First-principles data

Crystal	Case	Method	Remark	Lower bound on the transition state's imaginary frequency [cm-1]
amorphous SiO<sub>2</sub> surface with a coverage of 4.1 OH/nm²	etch step (*O)2SiF2 + HBr(g) → (*O)SiBrF2 + *OH (HBr breaking the Si-O back bond; once the site has reacted with 1 HF), at the Si that starts bonded to F at 1.57, F at 1.58, O at 1.60 and O at 1.61 Å, whose 1.61 Å bond breaks, 1.45 nm² cell	r2SCAN+rVV10	one patch of a glass that a learned potential made; one site of one small amorphous model; the surface is metastable, as it has a lower form; so low a frequency is only rough	140